When an O atom (bonded to 1 In, 2 Ga and 1 Zn; to 1 In and 2 Ga without the defect; 2.95 Å from the defect) at an O vacancy holding one H (charge -1; as H on metal; the missing O was bonded to 2 In and 1 Zn; nearest metals In at 1.6 Å, In at 1.8 Å, Zn at 2.2 Å, Zn at 2.6 Å and In at 3.4 Å) in amorphous InGaZnO4 of low density (5.24 g/cm³) is calculated with LAK on r²SCAN geometries (remark: such values missed their lab check; a learned potential made the glass; metals trap two of the electrons, and in HSE06 such forms are almost never as stable as charge +1), the ¹⁷O NMR quadrupolar coupling parameter C_Q is -3.12 MHz.